Calculated properties

| compound | symmetry | case | expt. | functional | remark | result |
|---|---|---|---|---|---|---|
| tetragonal CoTa4Si | P4/mcc | neutral helium interstitial, 24-site supercell, all Δμ = 0 relative to the elemental phases | - | r2SCAN+SOC | doubtful: it includes the strain energy of another functional's geometry | formation energy 3.93 eV |
| RbSrCl2Br | P4/mbm | (100) surface, 3.8 Å film | - | sX-LDA | - | EA 2.29 eV |
| tetragonal BiBaLi | P4/nmm | (100) face, 14.9 Å thick film | - | HSE06 | - | E_vac − E_VBM 3.00 eV |
| cubic AlCoTaLi | F-43m | neutral aluminum antisite on the tantalum site, 32-atom supercell | - | mTASK | - | cell spin magnetic moment 2 μ_B; maximum site-projected spin moment 0.429 μ_B |
| rhombohedral GaInP2 | R-3m | neutral vacant indium site, 32-atom supercell | - | AM05 | doubtful | cell spin magnetic moment 0.409 μ_B; maximum site-projected spin moment 0.040 μ_B |
| orthorhombic BiAuRb2 | Cmcm | substitutional platinum impurity at the gold site, substitution level 1/8 | - | PBEsol | - | substitution energy E_sub 0.91 eV |
| scheelite-type ZrSiO4 | - | substitutional potassium impurity at the zirconium site, substitution level 1/4 | undoped ZrSiO4 (body-centred tetragonal, I41/amd): band gap 6.5 eV (approximate experimental value) | LDA | - | theoretical largest spacing between adjacent energy levels near the Fermi level 3.625 eV; theoretical HOMO-LUMO gap 0.000 eV |
| V4Rh | C2/m | (010) surface, 6.2 Å film | - | PBEsol | - | E_vac − EF 4.71 eV |
| Ga6Se5S | - | sheet | - | HSE06 | doubtful | EA 3.38 eV |
| InSnBr3 | R3c | (11-20) surface, 11.9 Å film | - | HISS | doubtful: the cells may differ in a second way, such as a distortion that only some of them made, so their differences needn't come from the stated change | E_vac − E_VBM 6.50 eV |
| rhombohedral Ca2SCl2 | R-3m | two-dimensional structure, 2-layer stack | - | HSE06+D3 | - | EA 2.88 eV |
| CaZn2Al2 | P4/nmm | Sn substituting for Zn (5-fold site), 25% Sn | - | r2SCAN | - | cell parameter a 4.239 Å; c-axis lattice parameter 11.38 Å; average distance from the dopant site to its 5 nearest neighbors 2.794 Å; change in average atomic volume 6.527 % |
| Sb2Se3S | Cm | - | - | HSE06+D3 | - | cell volume per atom 26.9 Å^3/atom |
| monoclinic IrSr3O6 | P2_1/c | neutral vacant strontium site (8-fold site), 40-atom supercell | - | r2SCAN | not the ground state | avg. 1NN radial relaxation around the defect (+ outward, − inward) 0.282 Å; maximum atomic displacement in the host lattice 0.923 Å |
| tetragonal GaAu2Y3 | P4/mmm | - | - | HISS | - | density of states N(E) averaged over approximately EF ± 0.2 eV 0.430 states/eV per atom |
| tetragonal InLaOSe2 | P4/nmm | - | - | PBEsol | - | theoretical E_gap 0.76 eV |
| L12 InPt3 | - | substitutional iron impurity at the platinum site, substitution level 1/24 | - | HSE06 | doubtful | substitution energy E_sub -0.55 eV |
| rhombohedral Sc4Y3N7 | R-3m | - | - | SCAN+rVV10 | - | theoretical largest spacing between adjacent energy levels near the Fermi level 0.327 eV; theoretical HOMO-LUMO gap 0.327 eV |
| monoclinic In5P3S3 | Pm | - | - | HSE06 | - | theoretical largest spacing between adjacent energy levels near the Fermi level 1.762 eV; theoretical HOMO-LUMO gap 1.762 eV |
| monoclinic AuIrTi | C2/m | substitutional silver impurity at the iridium site, substitution level 1/12 | - | PBEsol | - | density of states N(E) averaged over approximately EF ± 0.4 eV 0.592 states/eV per atom |
| tetragonal Ni2FeMn | P4/mmm | neutral hydrogen interstitial, 32-atom supercell | - | r2SCAN | - | maximum atomic displacement in the host lattice 0.100 Å |
| hexagonal Sn2InLa6 | P-62m | - | - | PBEsol | without LO-TO splitting | highest Γ-point phonon frequency 146 cm^-1 |
| monoclinic AlLa2SrO | P2/m | substitutional boron impurity at the oxygen site, substitution level 1/6 | - | r2SCAN | - | density of states N(E) averaged over approximately EF ± 0.4 eV 0.542 states/eV per atom |
| Zr3Fe2Si4 | - | film with its surfaces parallel to the (010) planes, ≈8-Å-thick layer with the outermost Fe substituted by Co, indices in the ordered crystal's lattice basis | - | PBEsol | - | density of states N(E) averaged over approximately EF ± 0.2 eV 0.761 states/eV per atom; spin polarization ratio near the Fermi energy -7.02 %; maximum site-projected spin moment 0.454 μ_B |